| compound | symmetry | case | functional | remark | highest phonon wavenumber at q = 0 (without LO–TO splitting) [cm-1] |
|---|---|---|---|---|---|
| trigonal CaSn2S3 | #164 | - | DFT (PBEsol) | without LO-TO splitting | 255 |
| C10H4F3NO2S | P21/c | at 2 GPa | HSE06+D3(BJ) | without LO-TO splitting | 3317 |
| CsLiZnTe2 | I-4m2 | - | DFT (r2SCAN) | without LO-TO splitting | 330 |
| Ta2Ir | I4/mmm | - | DFT (PBEsol) | without LO-TO splitting | 171 |